compound, symmetry, case, functional, remark, result
Ti2ZrN3, #164, -, PBE, -, electronic density of states near the Fermi level (within about 0.4 eV) 0.370 states/eV per atom
NbCr2Si6, #21, -, rev-vdW-DF2, -, electronic density of states near the Fermi level (within about 0.2 eV) 0.453 states/eV per atom
HgCdSeTe, Pmm2, on the lattice of HgZnSeTe, PBE, -, calculated energy band gap 0.0 eV
TiCoCu2, #99, under an applied pressure of 3 GPa, EAM (force field), doubtful: it relaxed to a cell whose proportions differ from the given one's by over 8%, volume 13 Å³/atom
orthorhombic magnesium germanium nitride, #33, -, r2SCAN+D3(BJ), -, directional harmonic mean hole mass ⟨1/mh*⟩⁻¹ 0.599 m_e
InGa2Al3P6, #157, -, PBE, -, volume 22 Å³/atom
PZT 50/50, #44, -, PBE, -, calculated energy band gap 2.5 eV
Li2ZrTeO6, #146, -, LDA, doubtful: it includes the strain energy of another functional's geometry, formation enthalpy -2.5 eV/atom
BaSrHfTiO6, #25, -, LDA, -, calculated smallest direct gap 2.545 eV
Ti2SiGeO8, Immm, +1% biaxial strain in the (001) plane, rigid-ion Morse (force field), -, total energy per atom referenced to zero strain 3.677 meV atom⁻¹; mean biaxial stress (tension positive) 6.000 GPa
EuGa2Al2O7, C2/c, -, PBE+U, -, lattice parameter a 13.42 angstrom; b-axis length 9.210 angstrom; unit cell dimension c 5.685 angstrom; interaxial angle β in the conventional cell 105.5 degrees
Pt3CoNi8, #47, -, EAM (force field), without LO-TO splitting, highest-frequency Γ mode without LO–TO splitting 286 cm-1